First-principles data

Pb2HgO2F2 in C2/m by DD-r2SCANH with spin-orbit coupling → calculated Eg 4.4 eV